At the PET-MAD-S 1.6 (machine-learned potential) level, GaAl₇P₈ [Pm, no. 6] (-2% uniaxial strain parallel to [010]) shows an elastic strain energy of 3.345 meV per atom and a uniaxial normal stress (compression negative) of -2.669 GPa.

At the SevenNet-0+D3(BJ) (machine-learned potential) level, Mg2CdZn2O5 [R3m] (+1% uniaxial strain along [11-20]) shows an elastic strain energy of 0.360 meV per atom and a uniaxial normal stress (compression negative) of 0.890 GPa.

According to r²SCAN, a two-dimensional crystal of WS₂ (in-plane ε_xx = ε_yy = +1.6%) has an elastic strain energy of 8.448 meV per atom and a mean in-plane 2D stress (positive = tensile) of 2.886 N/m.

At the MACE-MPA-0 (machine-learned potential) level, Ba3HfTi2O9 [P4/mmm] (+2% uniaxial strain along [001], other dimensions held) shows an elastic strain energy of 4.688 meV per atom and a uniaxial normal stress (compression negative) of 5.286 GPa.

According to GGA-PBEsol, ZrSi2N4 [R3m] (+1.2% biaxial strain in the (0001) plane) has an elastic strain energy of 3.585 meV per atom.

At the PET-OMAD-S (machine-learned potential) level, Pt₂Pd₂GeSi₃ [Pm, no. 6] (under biaxial strain of +2% in the (001) plane) shows an elastic strain energy of 7.973 meV per atom and an average in-plane normal stress (+ tensile, − compressive) of 4.224 GPa.

At the SevenNet-0 (machine-learned potential) level, NaCuO [I4/mmm, no. 139] (under biaxial strain of -1.2% in the (001) plane) shows an elastic strain energy of 1.621 meV per atom and an average in-plane normal stress (+ tensile, − compressive) of -1.428 GPa.

At the GFN1-xTB (tight binding) level, Mo4S3Se4Te [Pm] (+1% uniaxial strain along [010], other dimensions held) (remark: doubtful: it relaxed to a cell whose proportions differ from the given one's by over 8%) shows an elastic strain energy of 0.750 meV per atom and a uniaxial normal stress (compression negative) of 1.266 GPa.